crystal & case & theory & remark & result \\
\hline
vacuum-separated ZrO$_{2}$ (-111) slab containing 5 cation layers and constructed from the monoclinic structure (space group P21/c) & after adsorption of 4 HF per 44 Å² on each of the two surfaces & r2SCAN+rVV10 & not checked against measurements & ⟨d$_{M}$–O⟩ for surface μ_3-O 2.09 Å; average Bader charge of 3-fold coordinated surface O -1.29 e; ⟨d$_{M}$–O⟩ for surface μ_4-O 2.22 Å; average Bader charge of 4-fold coordinated surface O -1.35 e; average bond length d$_{avg}$ between surface H$_{2}$O and its 1 coordinating cation 2.34 Å; mean net Bader charge of H$_{2}$O attached to 1 cation at the surface 0.04 e \\
a free-standing (-111) film of 2 cation layers cut from monoclinic (P21/c) HfO2 & with 4 H2O taken up on each face per 44 Å² cell & r2SCAN+rVV10 & not checked against measurements & ⟨d$_{M}$–O⟩ for surface μ_3-O 2.11 Å; average Bader charge of 3-fold coordinated surface O -1.31 e; ⟨d$_{M}$–O⟩ for surface μ_4-O 2.17 Å; average Bader charge of 4-fold coordinated surface O -1.35 e; average bond length d$_{avg}$ between surface OH and its 1 coordinating cation 2.15 Å; mean net Bader charge of OH attached to 1 cation at the surface -0.69 e \\
isolated slab with 8 metal-atom layers built from bulk ferroelectric Pca21 Hf$_{0.5}$Zr$_{0.5}$O$_{2}$ in the (101) orientation & c-axis polarization, alternating hafnium and zirconium planes, H$_{2}$O uptake of 1 per 37 Å² per side & r2SCAN+rVV10 & not checked against measurements; it may have no barrier to the lower form; only metastable & average bond length of 3-fold coordinated O at the positive polar surface 2.12 Å; mean Bader partial charge on oxygen atoms bridging 3 cations at the face toward which the polarization points -1.31 e; average M–OH bond length for OH attached to 1 metal center at the P+ surface 2.01 Å; ⟨q$_{Bader}$⟩ for OH coordinated by 1 cation on the positive polar face -0.68 e; average M–(μ_2-OH) bond length at the P+ surface 2.20 Å; average QTAIM charge of OH with 2 cation neighbors at the surface with positive polarization charge -0.70 e \\